Ag₃TaS₄ (P4̄3m), temperature: 600, carriers: electrons, doping: 19 / r²SCAN's bands with HSE06's correction to the gap (with spin-orbit coupling) / calculated electronic band gap Eg with SOC included: 2.69 eV
SbTe2 (P-3m1), (11-22) surface / r²SCAN+rVV10 (remark: perhaps lowered by a distortion) / surface energy per unit area: 0.3 J m-2
Zn₃CrN₄ (Pmn2₁) / PET-OMAD, quasi-harmonic to first order, on a structure that the potential relaxed and DFT didn't / mean linear thermal expansivity at 300 K calculated with a machine-learned force field (MLFF): 5.3 10⁻⁶/K / average coefficient of linear thermal expansion between 300 and 1000 K from a machine-learned interatomic potential: 6.9 10⁻⁶/K / mean Grüneisen constant at 300 K using a machine-learned force field: 0.91 / thermal pressure coefficient αK_T at 300 K (MLIP): 2.49 MPa/K / linear thermal expansion coefficient along the a axis at 300 K from a machine-learning potential: 4.5 10⁻⁶/K / linear thermal expansivity parallel to b at T = 300 K (machine-learned force field): 6.7 10⁻⁶/K
ScHf (Pmma) / r2SCAN / charge-current spin polarization Pj (majority spin positive): 0.00 % / ωp,min over all directions: 2.91 eV / ωp (maximum over directions): 3.15 eV / electron mean free path–resistivity product λρ_0: 14.9 10⁻¹⁶ Ω m² / resistivity times electron mean free path along the axis where the product is smallest: 13.5 10⁻¹⁶ Ω m² / ρλ along the worst axis: 17.2 10⁻¹⁶ Ω m²